Computed values

formula; space group; functional; ΔEf [eV/atom]
HfWGaC; P-3m1; PBEsol; -0.41
SrMgS2; P4/mmm, #123; PET-OMAD-S (machine-learned potential); -1.68
CaPt2Zn3; P6/mmm, #191; r2SCAN; -0.70
ZnSiPBi; I212121; PBEsol; 0.06